Compound  Symmetry  System  Method  Remark  net magnetic moment μ [μB per atom]
(112̄0)-oriented CoAg₃Al₃ surface  R3m  5.7 Å thick  r²SCAN  -  0.23
(101)-oriented V₂Pt₃Zn surface  P4/mmm  10.6 Å thick  r²SCAN  doubtful  0.22
(101̄1)-oriented Mn₂Te₃ surface  P6₃/mcm  4.0 Å thick  LDA  -  1.26
(100)-oriented B19 TiAu surface  Pmma  18.4 Å thick  AM05  -  0.39
U2Pd2In  P4/mbm  -  PBEsol+SOC  -  0.69
MnPd₂O₆  P3̄1m  2D form, layer number N = 1  LDA  -  0.33
PrSn₃  -  (111) thin film, slab thickness of about 8 Å  PBEsol  -  0.59
Fe₄RuCoAl₆  Cmmm  -  r²SCAN  -  0.33